Computed values

Q: What does r2SCAN with semicore states give for a Ga atom (bonded to 4 O at 1.83 to 1.91 Å) in amorphous oxide of In and Ga in the atomic ratio 1:2 (quenched sample no. 8, free of defects) (remark: such values missed their lab check; a learned potential made the glass)?
A: The ⁷¹Ga NMR quadrupolar coupling parameter C_Q is 17.3 MHz.